{"formula": "V4O4(OH)", "sg": "Cm", "xc": "r2SCAN+U", "density ρ [g/cm^3]": 5.01, "energy relative to the most stable decomposition products [meV/atom]": 62, "D(EF) [per eV per atom]": 0.31}